| Compound | Symmetry | Case | Method | Result |
|---|---|---|---|---|
| MgZnPb2Br8 | C2/m | - | r²SCAN+D3(BJ) | density 5.171 g/cm³; mean distance to the nearest neighbour 2.725 Å; lattice constant a 12.55 Å; lattice constant b 7.984 Å; lattice constant c 9.442 Å; β of the conventional cell 129.1 ° |
| CsK3Ag2Sb2 | Pm | - | DFT-HSE06 | density 3.964 g/cm³; mean distance to the nearest neighbour 3.187 Å; lattice constant a 6.639 Å; lattice constant b 6.442 Å; lattice constant c 7.176 Å; β of the conventional cell 104.5 ° |
| L12 TaRh3 | - | [110] axis strained uniaxially by -3.6% | DFT-r2SCAN | density 14.37 g/cm³; mean distance to the nearest neighbour 2.634 Å; shortest distance from Rh to its first shell of neighbours 2.634 Å; longest distance from Rh to its first shell of neighbours 2.740 Å; mean transverse strain 0.893 % |
| AgPt | P4/nmm | superlattice, 2/2 stacking | DFT-r2SCAN | density 15.60 g/cm³; mean distance to the nearest neighbour 2.793 Å; lattice constant a 2.794 Å; lattice constant c 8.260 Å; mean distance from Ag to its 12 nearest neighbours 2.858 Å; mean distance from Pt to its 12 nearest neighbours 2.816 Å |
| MgTiPd2 | Immm | - | DFT-r2SCAN | density 7.567 g/cm³; mean distance to the nearest neighbour 2.728 Å; mean distance from Ti to its 8 nearest neighbours 2.728 Å |
| CaSc2ZrO6 | R-3 | - | DFT-PBEsol | density 3.982 g/cm³; mean distance to the nearest neighbour 2.067 Å; lattice constant a 5.533 Å; lattice constant c 14.97 Å; mean distance from the Sc site to its 3 nearest neighbours 2.030 Å |
| AgAu2In | P4/mmm | - | DFT-r2SCAN | density 13.85 g/cm³; mean distance to the nearest neighbour 2.907 Å; lattice constant a 4.430 Å; lattice constant c 3.766 Å; mean distance from the Ag site to its 12 nearest neighbours 2.982 Å |
| Ge3S2Se | Immm | - | DFT-r2SCAN | density 4.877 g/cm³; mean distance to the nearest neighbour 2.707 Å; lattice constant a 3.867 Å; lattice constant b 5.479 Å; lattice constant c 11.60 Å; mean distance from the Ge site to its 6 nearest neighbours 2.737 Å |